DFT results

We ran PBE0-D3(BJ) on r²SCAN+rVV10 geometries on the reaction Si-O + HCl → Si-Cl + H-O of one molecule with one Si-O bond in amorphous silicon oxycarbide with 9% C and no H (modelled as Si42C10O64) (at one 1.65 Å bond picked for a low transition state, with the attacked Si bonded to 3 O and 1 C, and the leaving O to 2 Si at an angle of 92° to the bond) (remark: the glass is a bond-switching model; the highest of 2 saddles) and found that its calculated gap of the cell at Γ (at the transition state) is 6.70 eV.
When the thermal ALD cycle Mo(C$_{6}$H$_{6}$)(CO)$_{3}$ / purge / H$_{2}$O / purge for Mo on Mo(110) (doses: 10 Pa for 2 s then 100 Pa for 10 s, with 5 s purges) is calculated with a mean-field microkinetic model on r²SCAN+rVV10//rev-vdW-DF2 (worse than guessing on published processes) (remark: this model missed its lab check; the model has no sink for the precursor's carbon, so any that stays limits growth; saturation is unsure, as dense layers rebuild the surface; self-limited growth, with solid MoC favoured; the precursor alone deposits more if its residues can form a compound), the net Mo growth per cycle (400 °C) is 0.17 atoms/nm².
We ran DFT (r2SCAN) on an In atom (with a share of the trapped electrons; neighbours O at 2.14, 2.18, 2.18 and 2.35 Å; nearest metal In at 2.80 Å; 4.04 Å from the defect) at interstitial H (charge -1; as a hydroxyl; nearest metals In at 2.6 Å, In at 2.7 Å, Zn at 2.8 Å, Ga at 2.8 Å and Zn at 3.2 Å) in amorphous In-Ga-Zn-O (In:Ga:Zn = 2:1:1) (remark: such values missed their lab check, which had only other elements; a learned potential made the glass; it may ionize in a larger cell; metals trap two of the electrons, and in HSE06 such forms are almost never as stable as charge +1) and found that its quadrupole coupling C_Q of ¹¹⁵In is -207 MHz and its field-gradient asymmetry η is 0.76.
We ran scalar-relativistic Hartree-Fock on an isolated pair of neutral Pd and Re atoms (lowest electronic state found, head-on collision, by centre-of-mass energy) (remark: not checked against measurements; lacks spin-orbit coupling, which matters here) and found that its distance of closest approach (at 1 eV) is 2.147 Å, its distance of closest approach (at 3 eV) is 1.981 Å, its distance of closest approach (at 10 eV) is 1.732 Å, its distance of closest approach (at 30 eV) is 1.462 Å and its distance of closest approach (at 100 eV) is 1.189 Å.
When a vacancy on the oxygen sublattice in theta-Al$_{2}$O$_{3}$ (charge +1, spin 1/2, on the O site with 3 Al at a mean 1.83 Å, about Cs symmetry, nucleus: Al with 5 O at 1.84 to 1.97 Å, 3.43 Å from the atom with the most spin, mean of 2 alike) is calculated with r²SCAN on HSE06 geometries (remark: this charge is never the stable one; the isotropic part lacks core polarization), the isotropic ²⁷Al hyperfine coupling a is 45.4 MHz and the axial ²⁷Al hyperfine coupling b (A∥ = a + 2b) is 5.79 MHz.
When atomic Cu adsorbed on Al-terminated θ-CuAl2(001) precovered with 9.6 Cl per nm² (1.46 nm² cell) is calculated with rev-vdW-DF2 (remark: the surface itself rearranges; the layer rearranges into a lower form than its reference; an adsorbed atom has sunk below the surface; an adsorbed state may be short-lived; may include a further rebuilding of the surface), the shortest bond from adsorbate Cu to surface Al is 2.44 Å and the shortest bond from adsorbate Cu to surface Cu is 2.53 Å.
We ran DFT (r2SCAN) on cubic CeO$_{2}$ in Fm$\bar{3}$m (fluorite-type structure, in shear on (001) along [110], other stresses relaxed) and found that its volume change (at 1.4% shear strain) is 0.0 %, its volume change (at 3.5% shear strain) is 0.1 %, its volume change (at 7% shear strain) is 0.3 %, its volume change (at 10.5% shear strain) is 0.8 %, its volume change (at 14% shear strain) is 1.3 % and its volume change (at 17.5% shear strain) is 2.1 %.
We ran DFT (PBEsol) on W migration by the vacancy mechanism in Pt in Fm-3m (path: the lowest for long-range travel, on Pt's site, paired with a vacancy of Pt) (remark: this method missed its lab check) and found that its lowest principal value of the saddle's elastic dipole less the ground state's orientation average (positive if it expands the crystal) is 0.1 eV, its middle principal value of the saddle's elastic dipole less the ground state's orientation average (positive if it expands the crystal) is 4.7 eV and its highest principal value of the saddle's elastic dipole less the ground state's orientation average (positive if it expands the crystal) is 14.0 eV.
We ran HSE06 ΔSCF on a Hf atom (bonded to 6 O at 1.94 to 2.49 Å; 3.0 Å from the defect's centre; 0.6 Å into the amorphous HfO2 from the interface) at an O vacancy with added 2 H (charge +4; 2.1 Å into the amorphous In2O3 from the interface) in a stack of amorphous In$_{2}$O$_{3}$ with an amorphous HfO$_{2}$ overlayer (remark: atoms' shifts narrowly missed their lab check; one small model of the interface; the passivant doesn't stay bonded at the defect; the frozen core made Hf's shifts 21% too large in test molecules) and found that its core-level Hf 4f binding-energy shift (relative to the same atom without the defect) is 1.04 eV.
When the gas-phase reaction TiBr4 + H2 → TiHBr3 + HBr is calculated with transition-state theory on PBE0-D3(BJ) (remark: not checked against measurements; the saddle lies below the separated products), the log10 of the rate per molecule in s⁻¹ under 100 Pa of the co-reactant (200 °C) is -13.3, the log10 of the rate per molecule in s⁻¹ under 100 Pa of the co-reactant (300 °C) is -10.1 and the log10 of the rate per molecule in s⁻¹ under 100 Pa of the co-reactant (400 °C) is -7.9.
When the gas-phase dissociative ionization e⁻ + InMe2F → InMeF⁺ + CH3 + 2 e⁻ is calculated with CCSD(T)//ωB97X-D3(BJ) (remark: not checked against measurements), the thermochemical threshold energy at 0 K is 9.88 eV.
We ran optB86b-vdW on r²SCAN geometries on platinum diffusing by the vacancy mechanism in cubic TiC in Fm$\bar{3}$m (on C's site, paired with a vacancy of C) (remark: not checked against measurements) and found that its solute-vacancy binding energy (positive if they attract) is 0.24 eV.
We ran transition-state theory on r²SCAN+rVV10 on tricarbonyl(trimethylenemethane)ruthenium adsorbed on AlN(0001) with θ(NH$_{2}$) = 0.75 and θ(NH$_{3}$) = 0.25 per top-layer Al atom (1.00 nm² cell) (remark: not checked against measurements; the polar slab has an unscreened field) and found that its Arrhenius activation energy of molecular desorption (250 °C) is 0.42 eV, its log10 of the prefactor of molecular desorption in s⁻¹ (250 °C) is 16.9, its log10 of the rate constant of molecular desorption in s⁻¹ (150 °C) is 11.9 and its log10 of the rate constant of molecular desorption in s⁻¹ (250 °C) is 12.9.
We ran HSE06 at r²SCAN's lattice on Al on Zn's site next to interstitial O in InGaZnO4 in P2/m (Ga and Zn ordered in rows, charge +1, C1 symmetry, local vibrational mode: the highest of 4, mainly a stretch of O-O) (remark: its lab check passed, but had no case like this) and found that its harmonic wavenumber is 1074 cm-1.
When AlN in the flat-layer P6_3/mmc-type hexagonal structure (planarity imposed), with Mg on 33.3% and V on 16.7% of cation sites (stress-free, one quasi-random Al24Mg16V8N48 cell) is calculated with r²SCAN+rVV10 (remark: not checked against measurements), the energy relative to the wurtzite phase is 32.0 meV per formula unit.
We ran B2GP-PLYP-D3(BJ)//ωB97X-D3(BJ) on the gas-phase dissociative ionization e⁻ + Si2H5(NiPr2) → SiH3SiHN(CH(CH3)2)2 + H⁺ + 2 e⁻ (parent molecule: (diisopropylamino)disilane) (remark: not checked against measurements) and found that its thermochemical threshold energy at 0 K is 17.10 eV.